Simulation summary

substrate-free Hf0.5Zr0.5O2 film with a thickness of 8 cation layers, cut parallel to the (011) plane of the polar Pca21 crystal, polar axis c, Hf and Zr in alternate planes, with 1 × (O replaced by NH) on each face per 37 Å² cell, faces named by its polarization as cut; r2SCAN+rVV10 (remark: not checked against measurements; the film left that phase as it relaxed, and what it became depends on the search); average M–NH distance for NH bridging 3 metal centers on the P− side: 2.27 Å; mean Bader charge on NH bonded to 3 cations at the negative polar face: -1.20 e; ⟨M–O⟩ bond length of 3-coordinated O at the negative polar (P⁻) termination: 2.13 Å; mean Bader charge q_B of oxygen with 3 cation neighbours at the negatively polarised face: -1.32 e